compound & case & theory & remark & vertical (Franck–Condon) transition level from charge state +2 to +1, above EV of Si [eV] & reorganization energy in the final charge state, q = +2 → +1 [eV] & 1D configuration coordinate offset ΔQ, charge states +2/+1 [amu^½ Å] \\
\hline
titanium interstitial (Ti_i) in the vicinity of the Si(001)–SiO2 interface (structural model 2) & 1.0 Å into the Si from interface 1, bonded to 3 O + 1 Si at charge +2, bonded to 3 O + 1 Si at charge -1 & HSE06 hybrid DFT & one site in one model; one charge is only metastable; not converged with the cell's size; includes rebonding & -0.02 & 0.86 & 8.0 \\